DFT results

- Cd3Hg3Zn2Se8 [Cmm2], +1.6% biaxial strain in the (001) plane: DFT-PBEsol lowest optical phonon at the zone centre (negative if imaginary) 22.84 cm⁻¹
- Ca<sub>3</sub>BiCl<sub>3</sub> [Pm-3m]: DFT-PBEsol lowest optical phonon at the zone centre (negative if imaginary) 40.13 cm⁻¹